Simulation summary

crystal	system	functional	remark	result
Ti(CH3)Cl2 + SiH3Cl abstraction channel of the gas-phase Ti(CH3)Cl3 + SiH3 reaction	-	transition-state theory with Eckart tunneling on ωB97M-V//ωB97X-D3(BJ)	not checked against measurements; overstated, as the saddle lies below the reactants	log10 of the reaction efficiency k/k_coll at 100 °C in the high-pressure limit -4.0; log10 of the reaction efficiency k/k_coll at 200 °C in the high-pressure limit -4.1; log10 of the reaction efficiency k/k_coll at 300 °C in the high-pressure limit -4.2; log10 of the reaction efficiency k/k_coll at 400 °C in the high-pressure limit -4.2
the gas-phase ligand exchange Ru(Me-amd)2(CO)2 + BH3 → RuH(Me-amd)(CO)2 + BH2N(C(CH3)(NCH3))(CH3)	Me-amd: N,N'-dimethylacetamidinate	transition-state theory with Eckart tunneling on ωB97M-V//ωB97X-D3(BJ)	not checked against measurements; in ωB97M-V at 300 °C it's limited by collisions, so only an upper bound; overstated, as the saddle lies below the reactants; the pair may be trapped as a complex	log10 of the reaction efficiency k/k_coll at 300 °C in the high-pressure limit 0.0; log10 of the reaction efficiency k/k_coll at 400 °C in the high-pressure limit -0.2
gas-phase addition MoO2Br2 + SiCl(CH3)3 → MoO(Si(CH3)3(O))Br2Cl	-	transition-state theory with Eckart tunneling on ωB97M-V//ωB97X-D3(BJ)	not checked against measurements; may be far slower at low pressure	log10 of the reaction efficiency k/k_coll at 100 °C in the high-pressure limit -18.6; log10 of the reaction efficiency k/k_coll at 200 °C in the high-pressure limit -16.0; log10 of the reaction efficiency k/k_coll at 300 °C in the high-pressure limit -14.3; log10 of the reaction efficiency k/k_coll at 400 °C in the high-pressure limit -13.1
abstraction reaction H + V(N(CH3)2)4 → V(CH3NCH2)(N(CH3)2)3 + H2 (gas phase)	-	transition-state theory with Eckart tunneling on ωB97M-V//ωB97X-D3(BJ)	not checked against measurements	log10 of the reaction efficiency k/k_coll at 100 °C in the high-pressure limit -3.0; log10 of the reaction efficiency k/k_coll at 200 °C in the high-pressure limit -2.8; log10 of the reaction efficiency k/k_coll at 300 °C in the high-pressure limit -2.5; log10 of the reaction efficiency k/k_coll at 400 °C in the high-pressure limit -2.4
gas-phase ligand-exchange reaction TiF4 + SnCl4 → TiClF3 + SnCl3F	-	transition-state theory with Eckart tunneling on ωB97M-V//ωB97X-D3(BJ)	not checked against measurements	log10 of the reaction efficiency k/k_coll at 100 °C in the high-pressure limit -8.9; log10 of the reaction efficiency k/k_coll at 200 °C in the high-pressure limit -8.0; log10 of the reaction efficiency k/k_coll at 300 °C in the high-pressure limit -7.4; log10 of the reaction efficiency k/k_coll at 400 °C in the high-pressure limit -7.0
gas-phase metathesis SiH(CH3)2(N(CH3)2) + SiH4 → SiH2(CH3)(N(CH3)2) + SiH3CH3	-	transition-state theory with Eckart tunneling on ωB97M-V//ωB97X-D3(BJ)	not checked against measurements	log10 of the reaction efficiency k/k_coll at 100 °C in the high-pressure limit -42.0; log10 of the reaction efficiency k/k_coll at 200 °C in the high-pressure limit -34.3; log10 of the reaction efficiency k/k_coll at 300 °C in the high-pressure limit -29.3; log10 of the reaction efficiency k/k_coll at 400 °C in the high-pressure limit -25.7
MoO2I2 + Si2Cl6 → MoO2(SiCl3)I + SiCl3I (silylation, gas phase)	-	transition-state theory with Eckart tunneling on ωB97M-V//ωB97X-D3(BJ)	not checked against measurements; a lower saddle may exist	log10 of the reaction efficiency k/k_coll at 100 °C in the high-pressure limit -39.9; log10 of the reaction efficiency k/k_coll at 200 °C in the high-pressure limit -32.9; log10 of the reaction efficiency k/k_coll at 300 °C in the high-pressure limit -28.3; log10 of the reaction efficiency k/k_coll at 400 °C in the high-pressure limit -25.1
protonolysis reaction SiH(CH3)2(OH)(g) + H2O(g) → SiH(CH3)(OH)2(g) + CH4(g)	-	transition-state theory with Eckart tunneling on ωB97M-V//ωB97X-D3(BJ)	this method missed its lab check on rates	log10 of the reaction efficiency k/k_coll at 100 °C in the high-pressure limit -27.9; log10 of the reaction efficiency k/k_coll at 200 °C in the high-pressure limit -23.3; log10 of the reaction efficiency k/k_coll at 300 °C in the high-pressure limit -20.2; log10 of the reaction efficiency k/k_coll at 400 °C in the high-pressure limit -18.0
gas-phase reaction Hf(MeCp)2(CH3)2 + Si(NH2)4 → Hf(MeCp)(CH3)2(NH2) + Si(NH2)3(cyclo[C(CH3)CHCHCHCH])	second reactant: a molecular model of an amino group; surface modeled: silicon nitride	transition-state theory with Eckart tunneling on ωB97M-V//ωB97X-D3(BJ)	not checked against measurements; another of the model's groups binds in the highest saddle, which may lie too low	log10 of the reaction efficiency k/k_coll at 100 °C in the high-pressure limit -31.5; log10 of the reaction efficiency k/k_coll at 200 °C in the high-pressure limit -26.3; log10 of the reaction efficiency k/k_coll at 300 °C in the high-pressure limit -23.0; log10 of the reaction efficiency k/k_coll at 400 °C in the high-pressure limit -20.6
the gas-phase protolysis NbCl2F3 + HCl → NbCl3F2 + HF	-	transition-state theory with Eckart tunneling on ωB97M-V//ωB97X-D3(BJ)	this method missed its lab check on rates	log10 of the reaction efficiency k/k_coll at 100 °C in the high-pressure limit -8.5; log10 of the reaction efficiency k/k_coll at 200 °C in the high-pressure limit -7.6; log10 of the reaction efficiency k/k_coll at 300 °C in the high-pressure limit -7.0; log10 of the reaction efficiency k/k_coll at 400 °C in the high-pressure limit -6.5
the gas-phase addition WOCl4 + HCOOH → W(HCOO)(OH)Cl4	-	transition-state theory with Eckart tunneling on ωB97M-V//ωB97X-D3(BJ)	not checked against measurements; may be far slower at low pressure	log10 of the reaction efficiency k/k_coll at 100 °C in the high-pressure limit -12.6; log10 of the reaction efficiency k/k_coll at 200 °C in the high-pressure limit -10.9; log10 of the reaction efficiency k/k_coll at 300 °C in the high-pressure limit -9.9; log10 of the reaction efficiency k/k_coll at 400 °C in the high-pressure limit -9.1
gas-phase ligand exchange Pt(acac)2 + Al(CH3)2Cl → Pt(acac)Cl + Al(acac)(CH3)2	acac: acetylacetonate	transition-state theory with Eckart tunneling on ωB97M-V//ωB97X-D3(BJ)	not checked against measurements; overstated, as the saddle lies below the reactants; the pair may be trapped as a complex	log10 of the reaction efficiency k/k_coll at 100 °C in the high-pressure limit -4.1; log10 of the reaction efficiency k/k_coll at 200 °C in the high-pressure limit -4.5; log10 of the reaction efficiency k/k_coll at 300 °C in the high-pressure limit -4.8; log10 of the reaction efficiency k/k_coll at 400 °C in the high-pressure limit -4.9